Simulation summary

| compound | system | functional | remark | F binding energy relative to interstitial F 6.0 Å into a-HfO2, positive if bound, EF at the CBM of a-HfO2 [eV] |
|---|---|---|---|---|
| an O vacancy with added F near the interface of amorphous HfO2 on amorphous SiO2 (model 2) | 1.0 Å into the amorphous HfO2 from interface 1 | hybrid DFT (HSE06) | one site in one model; not checked against measurements | -1.26 |